[DFT-r2SCAN] monoclinic Rb2KYF6: √⟨u_a²⟩ of Rb at 298 K = 0.166 angstrom, rms vibrational amplitude of Rb in the b direction at 298 K = 0.160 angstrom, u_rms of Rb along c at 298 K = 0.174 angstrom, √⟨u_a²⟩ of K at 298 K = 0.135 angstrom, rms vibrational amplitude of K in the b direction at 298 K = 0.127 angstrom, u_rms of K along c at 298 K = 0.133 angstrom